Calculated properties

Task: estimate the HSE06 + spin-orbit coupling result for the junction between Cd0.75Zn0.25Te and Cd0.9375Zn0.0625Te, strained to CdTe (001).
Answer: conduction band offset of Cd0.9375Zn0.0625Te with respect to Cd0.75Zn0.25Te -0.062 eV, valence band offset of Cd0.75Zn0.25Te with respect to Cd0.9375Zn0.0625Te 0.043 eV, calculated energy gap of Cd0.75Zn0.25Te 1.287 eV and calculated energy gap of Cd0.9375Zn0.0625Te 1.268 eV

Task: estimate the r2SCAN+rVV10 with HSE06 band edges result for TiN(001) bonded to α-cristobalite-type SiO2(001).
Answer: Schottky barrier Φn 2.23 eV

Q: What does r2SCAN+rVV10 give for Pm-3m HoTl(100)/P-4m2 AlInP2(001) [zincblende (100)]?
A: The minimum distance across the interface d_min is 2.64 angstrom and the interfacial dipole energy is -0.13 eV.

Q: What does a dielectric-dependent hybrid + spin-orbit coupling give for the junction between β-Ga1.75In0.25O3 and β-In0.25Al0.75GaO3, strained to β-Ga2O3 (−201) (remark: this method failed a lab check: barrier for holes)?
A: The valence band offset of β-Ga1.75In0.25O3 with respect to β-In0.25Al0.75GaO3 is 0.096 eV.

Measurements on the interface of Ge with ZnSe find a valence band offset of 1.4 eV (Ge's edge is the higher, amorphous and crystalline Ge on cleaved ZnSe, photoemission).
Q: What does HSE06 + spin-orbit coupling give for the junction between Ge and ZnSe, strained to Si0.0625Ge0.9375 (110)?
A: The valence band offset of Ge with respect to ZnSe is 1.563 eV, the calculated energy gap of Ge is 0.698 eV and the calculated energy gap of ZnSe is 2.331 eV.

Task: estimate the DFT (r2SCAN) result for the a-HfO2/crystalline Hf3TaC4 interface, with 2 O/nm² at the interface (remark: a learned potential made the glass).
Answer: work function Φ of the detached electrode 5.431 eV and work of separation with slabs frozen at the interface geometry 3.752 J m-2

Task: estimate the r2SCAN+rVV10 result for a MgAl2S4/PtTeSe van der Waals heterostructure.
Answer: Eb 13.14 meV/Å^2, interlayer separation 3.487 angstrom and interface dipole potential step -0.175 eV

Task: estimate the DFT (r2SCAN) result for Ni2Si on Si(001), with segregated Mg.
Answer: interfacial energy γ 1.20 J m-2

Q: What does r2SCAN+rVV10 give for Cd(0001) bonded to Al-terminated AlB2(0001)?
A: The ideal work of separation (W_sep) is 0.93 J m-2, the effective work of adhesion min(W_sep, 2γ_metal) is 0.92 J m-2, the equilibrium wetting angle θeq is 0 degrees and the interface spacing is 2.58 angstrom.

Task: estimate the r2SCAN with HSE06 band edges result for the β-Ga2O3(100)–Ru interface (remark: this method failed its lab check).
Answer: Schottky barrier Φn 0.36 eV and Schottky barrier Φp 3.83 eV

Q: What does DFT (r2SCAN) give for the a-ZrO2/crystalline W3Ni interface (remark: a learned potential made the glass; this method failed its lab check)?
A: The effective work function is 4.175 eV.

Task: estimate the a dielectric-dependent hybrid + spin-orbit coupling result for the junction between β-Ga1.25Al0.75O3 and β-Ga1.75Al0.25O3, strained to β-Ga1.25Al0.75O3 (−201) (remark: this method failed a lab check: barrier for holes).
Answer: valence band offset of β-Ga1.25Al0.75O3 with respect to β-Ga1.75Al0.25O3 -0.117 eV